DFT results

Q: What does HSE06 give for GaBe2CuS4 (I-4, tetragonal)?
A: The calculated smallest valence-to-conduction band separation at the same k-point is 3.36 eV, the calculated band gap including spin-orbit coupling is 3.35 eV, the crystal density is 3.54 g cm⁻³ and the formation energy with respect to competing phases is 19 meV per atom.

Task: estimate the r2SCAN result for GaAuCu3 (Pnma, orthorhombic).
Answer: mean E_vac for a set of vacancies 0.55 eV

Q: What does r2SCAN give for Ni3Fe2 (Cmmm, orthorhombic)?
A: The magnetic moment per atom is 1.59 Bohr magnetons per atom.
As measured, Fe0.4Ni0.6 (alloy, Fm-3m) has a saturation moment per atom of 1.45 μB.

Task: estimate the r2SCAN result for a NbZrHf14O32(010) slab (P1, triclinic).
Answer: surface energy 1.60 J m-2

Task: estimate the r2SCAN result for SnLaTe (P4/nmm, tetragonal).
Answer: crystal density 6.67 g cm⁻³, cohesive energy per atom 4.40 eV/atom and density of states at the Fermi energy 0.557 per eV per atom

Q: What does r2SCAN give for Cu6La5 (Cmmm, orthorhombic)?
A: The particle elongation (Gibbs–Wulff construction) is 1.14, the flatness of the Wulff construction is 1.276, the dominant facet family's share of the equilibrium crystal shape (ECS) area is 39 %, the weighted surface energy of the Wulff shape is 0.84 J m-2, the nanoparticle formation energy (size 5 nm) is 0.011 eV/atom and the sphericity of the Wulff shape is 0.91.

Q: What does HSE06 give for CsClF2 (R-3m, rhombohedral)?
A: The calculated band-gap energy is 5.44 eV.

Task: estimate the r2SCAN+rVV10 result for a Zr2Sb2H(20-1) slab (C2/m, monoclinic).
Answer: vacuum work function 4.25 eV

Task: estimate the r2SCAN+rVV10 result for an Ir2YSi(0001) slab (P63/mmc, hexagonal).
Answer: surface energy 2.06 J m-2

Task: estimate the r2SCAN result for Cu3Zr4 (I4/mmm, tetragonal) (spin polarisation off).
Answer: volume 18.1 Å³ per atom

Q: What does the study of adsorption in BEEF-vdW (on RPBE's structures) give for a Ga3Zr2(100) slab (Fdd2, orthorhombic)?
A: The BEEF-vdW ensemble uncertainty in the H adsorption energy is 0.07 eV.

Q: What does DD-r2SCANH with spin-orbit coupling give for Nb2ZnBa3O9 (P-3m1, trigonal)?
A: The offset of the lowest direct gap above the band gap computed with DD-r²SCANH is 0.23 eV.

Task: estimate the r2SCAN+rVV10 result for GaRhSc2 (P4/mmm, tetragonal).
Answer: particle elongation (Gibbs–Wulff construction) 1, flatness of the Wulff construction 1.06, weighted surface energy of the Wulff shape 1.646 J m-2, nanoparticle formation energy (size 5 nm) -0.629 eV/atom and sphericity of the Wulff shape 0.95

Q: What does r2SCAN+rVV10 give for Ga7Li3 (R-3m, rhombohedral)?
A: The magnetic moment per atom is 0.00 Bohr magnetons per atom.

Task: estimate the r2SCAN+rVV10 result for Na6MgTi3Si2O24P4 (P1, triclinic).
Answer: crystal density 3.04 g cm⁻³, formation energy with respect to competing phases 34 meV per atom and cohesive energy per atom 5.68 eV/atom

Q: What does HSE06, as a correction to r2SCAN+rVV10 give for a wurtzite-derived MoZn3N4(010) slab?
A: The ionisation energy calculated with HSE06 is 6.15 eV and the EA (HSE06, most stable surface) is 2.85 eV.

Q: What does HSE06 give for BaZn2O3 (Cmc21)?
A: The volume is 15.0 Å³ per atom.

Task: estimate the r2SCAN+U+rVV10 result for NiSb2O4 (P42/mbc).
Answer: magnetic moment per atom 0.00 Bohr magnetons per atom

Q: What does r2SCAN+rVV10 give for La3NI3 (I4132)?
A: The weighted surface energy of the Wulff shape is 0.43 J m-2, the flatness of the Wulff construction is 1, the particle elongation (Gibbs–Wulff construction) is 1 and the nanoparticle formation energy (size 5 nm) is -1.430 eV/atom.

Q: What does r2SCAN give for In2RhSm (Cmcm, orthorhombic) (remark: 4f moments left out)?
A: The magnetic moment per atom is 0.00 Bohr magnetons per atom.

Q: What does a search for hops corrected in HSE06 (with a learned potential, which alone relaxed some or all structures) give for sodalite-type Al6Ca4O13 (ion: Cu, by: interstitial, directions: 1)?
A: The copper interstitial migration energy along the most favorable pathway (HSE06) is 1.54 eV.

Q: What does r2SCAN give for GaZn3Zr2 (Fmmm, orthorhombic)?
A: The modulus of rigidity is 83 GPa and the modulus of elasticity is 201 GPa.

Q: What does r2SCAN give for a dilute Pb impurity in Ir4Fe3 (I4/mmm, tetragonal)?
A: The ΔH_sol(Pb) is 1.25 eV, the Pb solution enthalpy at saturation is 1.25 eV and the Pb-induced volume change per dopant atom is 8.8 Å³.

Task: estimate the r2SCAN result for In3Au2La (C2/m, monoclinic).
Answer: calculated band-gap energy 0.00 eV